transition state 3 in the aqueous-phase Zr–O scission of the ZrO<sub>2</sub> model cluster Zr(OH)<sub>3</sub>-OZr(OH)<sub>3</sub> by H<sub>2</sub>SO<sub>4</sub>, 3 further explicit waters, etchant at 1 mol/L, its parts already together, a path on which the metal first binds the new group; at this point: H transfer
functional: ωB97M-V/SMD//B3LYP-D4
Zr-O Wiberg bond order (bond to the leaving group): 0.28
intrinsic atomic orbital charge on the central Zr: 1.72 e
intrinsic atomic orbital charge on the leaving O: -0.77 e

second intermediate in the aqueous cleavage of the Zr-O bond of ZrF3-OSi(OH)3 (a cluster model of a silicate of Zr) by HF, 3 further explicit waters, etchant at 1 mol/L, a path on which the metal first binds the new group; at this point: with the bond whole and a new group other than water on the metal
functional: ωB97M-V/SMD//B3LYP-D4
Zr-O Wiberg bond order (bond to the leaving group): 0.32
intrinsic atomic orbital charge on the central Zr: 1.92 e
intrinsic atomic orbital charge on the leaving O: -0.86 e

the first transition state in the aqueous cleavage of the Zr-O bond of Zr(OH)3-OZr(OH)3 (a cluster model of ZrO2) by HF with H3O⁺, 3 further explicit waters, etchant at 1 mol/L, its parts already together, a path on which the metal first binds the new group; at this point: Zr-F forms
functional: ωB97M-V/SMD//B3LYP-D4
Zr-O Wiberg bond order (bond to the leaving group): 0.85

aqueous ZrF3-OSi(OH)3, before any attack on the bond shown by the dash
functional: ωB97M-V/SMD//B3LYP-D4
Zr-O Wiberg bond order (bond to the leaving group): 0.90
intrinsic atomic orbital charge on the central Zr: 2.07 e
intrinsic atomic orbital charge on the leaving O: -0.92 e
HOMO energy: -11.410 eV
LUMO energy (may be a diffuse state): 0.428 eV